Calculated properties

Q: What does rev-vdW-DF2 give for Al_2 on clean rutile TiO2(110) (before reaction with the surface) (remark: the same calculation in r2SCAN+rVV10 missed its lab check; an atom lies within the surface; the lowest form lies wholly beneath the top layer; the two forms lie at unlike depths, so it's no preference of shape; depends on the slab's thickness)?
A: The energy of the heaped or upright form less the flat-lying form is 3.12 eV.

Task: estimate the ωB97M-V/C-PCM//B3LYP-D4 result for SiO2 etching in water (cluster Si(OH)F2-OSi(OH)3, Si-O bond broken by 2 HF) (3 extra explicit H2O, [preassociated etchant] = 1 M, associative mechanism) (remark: this method missed its lab check).
Answer: Gibbs energy of the third intermediate relative to the separated reactants (adduct, 25 °C) 6.6 kJ/mol, Gibbs energy of the fourth intermediate relative to the separated reactants (adduct, 25 °C) -8.7 kJ/mol, Gibbs energy of the fifth transition state relative to the separated reactants (Si-O breaks, 25 °C) 11.3 kJ/mol and Gibbs energy of the product complex relative to the separated reactants (25 °C) 6.4 kJ/mol

Q: What does PBEsol on HSE06 geometries give for Sc on Hf's site next to Si on Hf's site in HfZrO4 in Pc (polar orthorhombic phase, Hf and Zr in alternate (001) planes, charge 0, spin 1/2, about C1 symmetry) (remark: a lower, rearranged state exists)?
A: The net spin on all the Hf atoms is 0.00 electrons, the net spin on all the O atoms is 1.02 electrons, the net spin on all the Sc atoms is 0.00 electrons, the net spin on all the Si atoms is -0.01 electrons and the net spin on all the Zr atoms is -0.01 electrons.

Q: What does a mean-field microkinetic model on optB88-vdW//rev-vdW-DF2 (worse than guessing on published processes) give for the Ir(cod)Cp/purge/H2/purge cycle for thermal ALD of Ir on Ir(100) (doses: 10 Pa for 2 s then 100 Pa for 10 s, with 5 s purges, cod: 1,5-cyclooctadiene) (remark: this model missed its lab check; the model has no sink for the precursor's carbon, so any that stays limits growth)?
A: The lowest temperature of the ALD window (scanned from 50 to 400 °C) is 275 °C.

Q: What does r2SCAN with a full core hole give for an O atom (neighbours Ga at 1.82 Å (which has 4 O), Ga at 1.86 Å (4 O), Zn at 1.98 Å (4 O)) in a-InGaZnO (In:Ga:Zn = 1:1:2) (no defects, quench #8, broadening = 1 eV, energy calibrated to expt. ZnO peak) (remark: not checked against measurements; a learned potential made the glass)?
A: The peak cross-section of the O K-edge absorption (the only peak) is 1.28 Mb.

Q: What does LAK on r2SCAN geometries give for a Ga atom (bonded to 4 O; 3.92 Å from the defect) at an O vacancy holding one H (charge -1; as H on metal; the missing O was bonded to 4 Zn; nearest metals Zn at 1.8 Å, Zn at 1.8 Å, Zn at 2.0 Å, Zn at 2.2 Å and Ga at 3.1 Å) in amorphous Ga-Zn-O with Ga:Zn = 1:2 (remark: such values missed their lab check; a learned potential made the glass; it may ionize in a larger cell; metals trap two of the electrons, and in HSE06 such forms are almost never as stable as charge +1)?
A: The quadrupole coupling C_Q of ⁷¹Ga is 13.8 MHz.

Q: What does transition-state theory on rev-vdW-DF2//r2SCAN+rVV10 give for the reaction O-Zr(NEtMe)3* + N2H4 → O-Zr(NEtMe)2(NHNH2)* + HNEtMe (co-reactant's ligand exchange; following O-H* + Zr(NEtMe)4 → O-Zr(NEtMe)3* + HNEtMe; the grafted Zr is bonded to one O and one OH of the surface) on α-cristobalite SiO2(101) with a single-silanol surface concentration of 4.9 × 10¹⁴ cm⁻² (1.63 nm² surface cell) (remark: r2SCAN+rVV10 missed its lab check on barriers; a barrierless path may exist; a higher saddle may lie on the way; a lower path may exist)?
A: The log10 of the rate constant of crossing the barrier in s⁻¹ (from the adsorbed state, 100 °C) is 3.0, the log10 of the rate constant of crossing the barrier in s⁻¹ (from the adsorbed state, 200 °C) is 5.0, the log10 of the rate constant of crossing the barrier in s⁻¹ (from the adsorbed state, 300 °C) is 6.2 and the log10 of the rate constant of crossing the barrier in s⁻¹ (from the adsorbed state, 400 °C) is 7.1.

Task: estimate the binary-encounter-Bethe (BEB) theory on G0W0 levels//ωB97X-D3(BJ) result for gaseous GeCl3(NMe2) (name: trichloro(dimethylamino)germane) (remark: not checked against measurements).
Answer: total electron-impact ionization cross section at 70 eV 21.2 Å², total electron-impact ionization cross section at 100 eV 20.4 Å², total electron-impact ionization cross section at 200 eV 15.8 Å², total electron-impact ionization cross section at 500 eV 9.09 Å² and total electron-impact ionization cross section at 1000 eV 5.46 Å²

Task: estimate the DD-PBE0 on HSE06 geometries result for the F_{O}–Ti_{Ga} complex in beta-Ga2O3 in C2/m, #12 (charge +1, spin 1/2, on the O site with 3 Ga at a mean 1.91 Å and the Ga site with 6 O at a mean 2.00 Å, about C1 symmetry, nucleus: Ga with 4 O at 1.82 to 1.87 Å, 3.39 Å from the atom with the most spin) (remark: the isotropic part lacks core polarization).
Answer: isotropic ⁶⁹Ga hyperfine coupling a 20.0 MHz and axial ⁶⁹Ga hyperfine coupling b (A∥ = a + 2b) 0.93 MHz

Q: What does HSE06 hybrid DFT give for the B_{Ga}–Ga_{As} complex in zinc-blende GaAs (charge +1, spin 1/2, about Cs symmetry, nucleus: As with 4 Ga at 2.44 to 2.47 Å, 4.04 Å from the atom with the most spin, mean of 2 alike) (remark: probably depends on the cell's size)?
A: The quadrupole coupling eQVzz/h of ⁷⁵As is 19.8 MHz, the field-gradient asymmetry η is 0.48, the net spin on the atom (in its Voronoi cell) is 0.069 electrons, the net s spin on the atom (in its PAW sphere) is 0.002 electrons, the net p spin on the atom (in its PAW sphere) is 0.038 electrons and the net d spin on the atom (in its PAW sphere) is 0.001 electrons.

Q: What does r2SCAN molecular dynamics give for the recoil ejection of MoN from the surface of (110)-oriented molybdenum with 3.6 × 10¹⁴ nitrogen atoms/cm² added to its bare surface (10.93 eV outward recoil normal to the surface applied to all of MoN including shared ligands, one trajectory, 10 Mo-Mo and 2 N-Mo bonds to the surface, Mo 1.08 Å below the highest atom, A = 0.84 nm², T = 0 K, fragment tracked as kicked atoms plus retained ligands, lost pieces excluded)?
A: The magnetic moment within the departing fragment's atomic spheres (at 134.97 fs) is 4.20 μB, the magnetic moment within the departing fragment's atomic spheres (at 199.18 fs) is 4.53 μB and the magnetic moment within the departing fragment's atomic spheres (at 232.86 fs) is 4.55 μB.

Q: What does HISS give for C on Si's site near the interface of SiO2 on the polar faces of 4H-SiC (model 3) (4.1 Å into the amorphous SiO2 from interface 1, the Si face, (0001), of 4H-SiC against SiO2, at a site bonded to 4 O) (remark: one site in one model; one charge is only metastable; includes a wider rearrangement of the stack; the same calculation in HSE06 missed its lab check)?
A: The transition level above valence band of 4H-SiC (+1/0) is -0.93 eV.

Task: estimate the ωB97M-V//r2SCAN+rVV10 result for the reaction Sc(NMe2)* + 2 F* → Sc vacancy + ScF2(NMe2)(g) at a top Sc atom (originally bonded to 6 F) on ScF3 (100) facet at its site of sixfold coordination (surface unit cell of 1.62 nm²) (remark: not checked against measurements; includes a rearrangement of the surface; the vacancy's form may be peculiar to r2SCAN+rVV10).
Answer: desorption energy of the etch product 4.79 eV

Task: estimate the HSE06 (partly with r2SCAN force constants) + T-matrix and Boltzmann transport result for interstitial As in wurtzite GaN in P63mc (charge +3, no free-carrier scattering, 1e20 defects/cm³, averaged over directions) (remark: the same calculation in r2SCAN missed its lab check on dopants that give free carriers; the defect's scattering is probably a little low).
Answer: lattice thermal conductivity at 300 K (free paths limited by boundaries to 20 nm) 12.9 W/(m K), lattice thermal conductivity at 300 K (free paths limited by boundaries to 100 nm) 23.3 W/(m K) and lattice thermal conductivity at 300 K (free paths limited by boundaries to 1000 nm) 40.7 W/(m K)

Q: What does r2SCAN+rVV10//rev-vdW-DF2 give for solid Mo(iPr-amd)(C5Me5)(C3H9NSi) (C3H9NSi has SMILES C[Si](C)(C)[N-2]) (molecular crystal, space group P21/c, 8 formula units per primitive cell) (remark: the same calculation in rev-vdW-DF2 missed its lab check on differences between like compounds)?
A: The static sublimation energy (no vibrations) is 142.2 kJ/mol and the sublimation enthalpy at 298 K (estimated as the static energy minus 2RT) is 137.3 kJ/mol.

Task: estimate the r2SCAN meta-GGA result for I trapped at a vacancy of Si in IrSi in Pnma (I next to 6 Ir and 4 Si).
Answer: Bader charge of I 0.33 e and Bader volume of I 18.3 Å³